RPBE run on LiAl (Fd-3m), V_Li–C_i center, in a hole beside the vacant site (remark: not checked against measurements; may depend on the cell's size) finished: formation energy relative to that of another arrangement of the same pair = -0.18 eV